Relaxed structures from a DFT study of the aqueous cleavage of the In-As bond of In(OH)2(H2O)-AsH2 (a cluster model of InAs) by OH⁻; 1 further explicit water, hydrolysis

They can include metastable forms and fragments. Learned potentials proposed many of the starting structures.

The reactants' complex (1 As, 9 H, 1 In and 5 O atoms, charge -1, singlet), relaxed in B3LYP-D4 in a continuum of water:
16
pbc="F F F"
O 1.785 0.594 -0.202
In 0.104 -0.026 0.925
O -0.45 -1.716 -0.252
O 0.966 0.573 -2.785
As 0.15 -0.362 3.507
O -1.173 1.467 0.113
O -1.725 -0.114 -2.042
H 2.537 0.009 -0.023
H -0.979 -2.326 0.284
H 0.021 0.342 -2.664
H 1.321 0.573 -1.855
H 1.012 0.882 3.714
H 1.371 -1.277 3.422
H -1.896 1.651 0.73
H -1.687 0.601 -1.355
H -1.357 -0.871 -1.516

The products' complex (1 As, 9 H, 1 In and 5 O atoms, charge -1, singlet), relaxed in B3LYP-D4 in a continuum of water:
16
pbc="F F F"
O -0.131 1.832 -1.511
In -0.977 0.837 0.099
O 0.265 0.68 1.776
O -2.615 1.891 0.808
As 2.677 -0.802 -1.145
O -1.601 -1.114 -0.353
O -0.344 -2.034 1.965
H 0.683 1.36 -1.749
H 1.186 0.778 1.488
H -0.004 -1.115 2.08
H -3.35 1.809 0.181
H 2.579 0.453 -0.284
H 2.368 -0.041 -2.431
H -1.108 -1.424 -1.129
H -0.846 -1.934 1.121
H 1.217 -1.173 -0.916

An intermediate (1 As, 9 H, 1 In and 5 O atoms, charge -1, singlet), relaxed in B3LYP-D4 in a continuum of water:
16
pbc="F F F"
O -0.524 2.064 -1.037
In 0.91 0.577 -0.809
O 2.789 1.399 -0.712
O 0.667 -1.109 -1.953
As -0.875 -3.069 0.931
O 0.303 -0.049 1.209
O -1.612 1.88 1.416
H -0.103 2.91 -1.256
H 3.447 0.707 -0.881
H -0.085 -1.002 1.151
H 0.186 -1.747 -1.394
H -1.277 -3.021 -0.549
H 0.473 -3.719 0.595
H -0.453 0.546 1.467
H -1.321 2.07 0.481
H -2.525 1.564 1.341

An intermediate (1 As, 9 H, 1 In and 5 O atoms, charge -1, singlet), relaxed in B3LYP-D4 in a continuum of water:
16
pbc="F F F"
O 0.77 -1.501 -0.798
In 0.394 0.516 -0.527
O 1.847 1.918 -0.959
O -1.514 1.126 0.004
As -0.901 -1.774 2.838
O 1.185 0.43 1.634
O -0.316 0.692 -2.785
H 0.495 -1.944 0.022
H 1.711 2.26 -1.855
H 0.57 -0.242 2.102
H -1.758 0.613 0.792
H -2.103 -1.141 2.123
H -0.67 -2.755 1.679
H 1.058 1.269 2.109
H -1.114 0.167 -2.961
H 0.346 0.366 -3.417
